DFT results

OH-terminated α-cristobalite SiO<sub>2</sub>(101) with 4.9 single Si-OH groups per nm², band of the umbrella of CH3 bonded to N (mixed with the antisymmetric deformation of CH3 bonded to N; 6 modes per cell) at the reacting site after the step Zr-O-H* + Hf(NMe2)4 → Zr-O-Hf(NMe2)3* + HNMe2 (earlier: ZrCl4 binds at O-H and loses Cl as HCl, then H2O replaces the grafted group's Cl with OH, releasing HCl (three times)), in-plane cell area of 1.6 nm²
functional: r2SCAN+rVV10
remark: such values missed their lab check in r2SCAN+rVV10; the product may have lower forms
intensity-weighted ⟨ν̃_harm⟩: 1451 cm-1
harmonic wavenumber with deuterium substituted for hydrogen: 1107 cm-1